GaAl4B3As8 in Cm by r2SCAN => mean distance from the As site to its first shell of neighbours 2.273 Å
GaAlBAs3 in Cm, on the lattice of GaAlBP3 by r2SCAN (remark: doubtful: the result may have an error that comes from the set-up or the analysis) => mean distance from the As site to its first shell of neighbours 2.153 Å